| formula | case | functional | remark | result |
|---|---|---|---|---|
| the 180° domain wall on (100) in polar orthorhombic (Pca21) HfO2 | with the tetragonal pattern kept and the polar layers shifted by half a cell, at -2% biaxial strain across the polar axis | HSE06 on r2SCAN+rVV10 geometries | not checked against measurements | theoretical energy band gap (of a single domain, on the supercell's k-mesh) 6.1 eV; theoretical energy band gap (with the walls, on the supercell's k-mesh) 6.0 eV; ΔE_VBM relative to a single domain 0.06 eV; CBM shift with respect to the single domain -0.02 eV |
| wurtzite Al0.75Sc0.25N alloyed with B at 8.33% of the cation sites | (0001) epitaxial film, 0% biaxial strain, alloy modeled by one Al32Sc12B4N48 SQS | r2SCAN+rVV10 | the same calculation in HSE06 missed its lab check | theoretical energy band gap (counting any defect levels) 2.5 eV |